Calculated properties

- BaPdAs, (11-20) film, about 9 Å thick, with Co for the outermost Pd: r2SCAN meta-GGA magnetic moment 0.38 μB per atom
- Pt₅Ni intermetallic (P6̄2m, hexagonal), (101̄0)-oriented surface, d_slab = 12.2 Å: GGA-PBEsol magnetic moment 0.24 μB per atom